formula, symmetry, method, ΔE vs. I222 order [meV atom⁻¹], directionally averaged hole effective mass (harmonic mean) [m0]
RbKMgSnTe₄, #89, DFT (PBEsol), 10.64, 0.701